With r2SCAN, we obtain for fluorite cadmium fluoride a formation energy from the elements of -2.49 eV per atom. In the lab, it shows a formation enthalpy of -700.4 kJ/mol, or -2.42 eV/atom (298 K, fluorine bomb calorimetry). Calculations on Pb substituting for Hg in CsCl-type LiHg (Pm-3m) (1 in 16) with optB88-vdW yield a density of states N(E) averaged over approximately EF ± 0.4 eV of 0.323 states/eV per atom. With AM05, we obtain for the (11-20) surface of In2AsSb (P3m1) (8.9 Å film) an ionization potential (IP) of 4.85 eV. Calculations on the (110) facet of molybdenum (4.5 Å film) with PW91 (remark: doubtful: it includes the strain energy of another functional's geometry) yield a surface formation energy of 2.77 J m⁻². As measured, Mo (Im-3m) has a mean surface energy of 1.96 J/m² (solid at melting point). Calculations on a sheet of Sb2SSeTe (R3m) (1 layer) with PBE+D3(BJ) yield a cleaving energy of 0.46 J m⁻². With PBEsol, we obtain for the (11-20) facet of hexagonal hafnium tungsten nitride (HfWN2) (P-6m2) (7.3 Å film) a WF of 3.90 eV. With LAK, we obtain for ZrWSi (P-62m) (remark: doubtful: it includes the strain energy of another functional's geometry) a formation energy from the elements of -0.48 eV per atom. Calculations on a (111) film of ThTl3 (about 11 Å thick) with rev-vdW-DF2 yield a WF of 3.93 eV.